DFT results

W₂GeSn₃ (Cm) by PET-OMAD-S (machine-learned potential) → bulk modulus K 148 GPa
CeNiSi (P6₃/mmc) by r²SCAN → bulk modulus K 110 GPa
Mn₂Pt₃Ni₅ (P4/mmm) by MACE-MPA-0 (machine-learned potential) → bulk modulus K 186 GPa
Ni₃AgPb₂Bi (Cm) by MACE-MPA-0 (machine-learned potential) → bulk modulus K 74 GPa